FeSe (iron selenide) (P6$_3$/mmc, hexagonal); OFR2; density of states within about 0.2 eV of the Fermi energy: 1.010 states/eV per atom; average v$_F$: 3.146 10⁵ m/s; spin polarisation in the vicinity of the Fermi level: -37.90 %; maximum atom-resolved spin moment: 2.343 Bohr magnetons
BaSnTe (P$\bar{6}$m2, hexagonal); N12; density of states within about 0.2 eV of the Fermi energy: 0.546 states/eV per atom; average v$_F$: 5.984 10⁵ m/s; direction-averaged ω$_p$: 4.258 eV; ab-plane unscreened plasma frequency: 4.266 eV; ħω_p,c: 4.241 eV; ρ$_{0λ}$ averaged over transport directions: 18.49 10⁻¹⁶ Ω m²
YTi$_2$Rh$_3$ (P4/mmm, tetragonal), on the lattice of YHf2Rh3; HISS+SOC (remark: doubtful); density of states within about 0.2 eV of the Fermi energy: 0.271 states/eV per atom
FeS (P4/nmm), +2% uniaxial strain along [100], other dimensions held; HSE06+D3(BJ); density of states within about 0.2 eV of the Fermi energy: 0.272 states/eV per atom; average v$_F$: 4.818 10⁵ m/s; strain energy per atom: 2.968 meV per atom; tension-positive uniaxial stress: 3.094 GPa
Ti$_2$Ag (I4/mmm, tetragonal), -1% uniaxial strain along [100]; GGA-PBEsol; density of states within about 0.2 eV of the Fermi energy: 0.771 states/eV per atom; average v$_F$: 3.133 10⁵ m/s; strain energy per atom: 0.610 meV per atom; tension-positive uniaxial stress: -0.941 GPa
Mo$_2$C (dimolybdenum carbide) (P$\bar{3}$m1, trigonal), on the lattice of Ta2C; optB88-vdW; density of states within about 0.2 eV of the Fermi energy: 0.613 states/eV per atom; average v$_F$: 5.307 10⁵ m/s
Ti$_2$MoSi$_2$ (C2/m, monoclinic); r²SCAN+SOC; density of states within about 0.2 eV of the Fermi energy: 0.856 states/eV per atom
HfZrS$_3$Te (Cm, monoclinic), -0.75% biaxial strain in the (100) plane; rVV10; density of states within about 0.2 eV of the Fermi energy: 0.127 states/eV per atom; strain energy per atom: 1.163 meV per atom; average in-plane stress (tensile positive): -0.924 GPa